Calculated properties

P42/nmc tetragonal ZrO<sub>2</sub> containing 3.12% germanium on the metal sites, zero stress, one Zr<sub>31</sub>GeO<sub>64</sub> special quasirandom structure (SQS) by HSE06 on r²SCAN+rVV10 geometries (remark: not checked against measurements) -> calculated band gap E<sub>g</sub> (counting any defect levels) 5.72 eV
(100)-oriented TiO<sub>2</sub>/ZrO<sub>2</sub> superlattice in the rutile structure, 1 and 1 cation planes in turn, stress-free, space group Cmc21 by HSE06 on r²SCAN+rVV10 geometries (remark: not checked against measurements) -> calculated band gap E<sub>g</sub> 4.21 eV
B-doped wurtzite AlN with B on 16.7% of cation sites, (0001) growth plane, -1% biaxial strain, disorder represented by a single quasi-random Al<sub>40</sub>B<sub>8</sub>N<sub>48</sub> supercell by HSE06 on r²SCAN+rVV10 geometries (remark: this method missed its lab check) -> calculated band gap E<sub>g</sub> (counting any defect levels) 5.90 eV
antipolar Pbca phase of Hf<sub>0.5</sub>Zr<sub>0.5</sub>O<sub>2</sub> with 18.8% Ge substitution on the cation sublattice, zero stress, one Hf<sub>13</sub>Zr<sub>13</sub>Ge<sub>6</sub>O<sub>64</sub> special quasirandom structure (SQS) by HSE06 on r²SCAN+rVV10 geometries (remark: not checked against measurements) -> calculated band gap E<sub>g</sub> (counting any defect levels) 4.78 eV